Calculated properties

gaseous Si2H4⁻, doublet, anion of: disilene; ωB97X-D3(BJ); sum of Hirshfeld atomic charges within each SiH2 group -0.50 e; ρ_spin per SiH2 group (Hirshfeld) 0.50